DFT results

[DD-r2SCAN] monoclinic hafnia in P21/c, copper interstitial next to yttrium substituting for hafnium, in its lowest form at each charge (remark: not checked against measurements): relaxation volume ΔV_rel of the +1 charge state, Fermi energy at the valence band edge = 13.5 Å^3, V_rel (q = +1, EF = CBM) = 14.7 Å^3